Calculated properties

Within r2SCAN, zincblende magnesium sulphide is found to have a bulk modulus of 60 GPa. In the lab, MgS (Fm-3m) shows a bulk modulus of 78.9 GPa.

Within LDA, hexagonal Ti$_4$ZnSnN$_2$ (P$\bar{6}$m2) ((0001) biaxial strain, ε$_∥$ = +1%, ε$_⊥$ = 0) is found to have a mean distance to the nearest neighbour of 2.257 Å, a shortest distance from N to its first shell of neighbours of 2.058 Å and a longest distance from N to its first shell of neighbours of 2.083 Å.

Within rSCAN, luzonite Ga$_3$AlAs$_4$ (P$\bar{4}$3m) (at 4 GPa) is found to have a calculated smallest direct gap of 1.598 eV. Experiment gives Ga0.75Al0.25As (alloy, F-43m) a band gap of 1.81 eV (film, 300 K, direct, reflectivity).

Within PBEsol, tetragonal strontium nickel molybdate (+2% [100] uniaxial strain) is found to have a net moment of 0.20 μB per atom.

Within WC, trigonal Pb$_2$Sc$_2$Se$_5$ (P$\bar{3}$m1) (P$\bar{3}$m1 ordering, 29% unlike pairs) is found to have a calculated band gap of 0.19 eV.

trigonal TiMoS$_2$Se$_2$ (P3m1) was studied in r2SCAN+rVV10 (remark: doubtful: it includes the strain energy of another functional's geometry), where its energy of formation equals -1.07 eV per atom.

tetragonal Cu$_2$CdZrSe$_4$ (I$\bar{4}$2m) was studied in SevenNet-l3i5 (machine-learned potential), where its shear modulus (Hill average) equals 11.07 GPa, its Young's modulus (Hill average) equals 31.08 GPa, its elastic constant C11 equals 59.44 GPa, its elastic constant C12 equals 51.27 GPa, its elastic constant C13 equals 48.27 GPa and its elastic constant C33 equals 68.02 GPa.

rhombohedral Ge$_3$Si$_3$N$_8$ (R$\bar{3}$m) ((0001) in-plane biaxial strain of +1.5%) was studied in PBE, where its volume equals 9.6 Å³ per atom.

Within WC, hexagonal Cd$_3$Se$_2$Te (P6$_3$mc) (remark: doubtful: it includes the strain energy of another functional's geometry) is found to have an energy of formation of -0.48 eV per atom.

Within PBE, hexagonal Ti$_3$C$_2$Al (P6$_3$/mmc) is found to have an energy of formation of -0.83 eV per atom.

GeSi2C2Sn (Imm2) (+1.5% biaxial strain in the (010) plane) was studied in r2SCAN, where its density of states within about 0.2 eV of the Fermi level equals 0.237 states/eV per atom and its mean in-plane stress, positive in tension equals 3.943 GPa.

Within optB88-vdW, a sheet of WSeTe (remark: doubtful) is found to have an ionization potential of 5.40 eV.

Within PBE+D4, rhombohedral arsenic (+2.4% [1$\bar{1}$00] uniaxial strain) (remark: without LO-TO splitting) is found to have a top optical phonon of 234 cm⁻¹. Experiment gives unstrained As (R-3m) a highest zone-centre phonon of 257 cm⁻¹ (A1g mode, crystalline arsenic, Raman).

orthorhombic WVC$_2$ (Pmm2) ((001) in-plane biaxial strain of +1%) was studied in revTPSS, where its density of states within about 0.2 eV of the Fermi level equals 0.726 states/eV per atom and its mean Fermi velocity equals 3.069 10⁵ m/s.

Within PBEsol, tetragonal Re$_2$AgAl (P4/mmm) is found to have an energy of formation of 0.53 eV per atom.

A free-standing 2D crystal of In$_2$TeSe (biaxial strain ε$_∥$ = +1%) was studied in PBEsol, where its mean electron mass equals 0.40 electron masses.